DFT results

low-density a-InGaZnO4 model with ρ = 5.24 g·cm⁻³, Zn atom (bonded to 4 O at 1.93 to 2.03 Å) (the lower in coupling of 2 such), defect-free, quenched sample 5 | r2SCAN with semicore states (remark: such values missed their lab check; a learned potential made the glass) | quadrupole coupling C_Q of ⁶⁷Zn: -20.2 MHz